Calculated properties

| compound | space group | system | functional | result |
|---|---|---|---|---|
| Be₂Zn₃CdSe₂Te₄ | #5 | +2% axial strain in the [100] direction | DFT-HSE06 | longest distance from Be to its first shell of neighbours 2.476 Å; mean transverse strain -0.658 % |
| Be2Sn2PAs3 | C2 | +1.5% biaxial strain in the (001) plane | DFT-HSE06 | longest distance from Be to its first shell of neighbours 2.302 Å; strain normal to the (001) plane -0.924 % |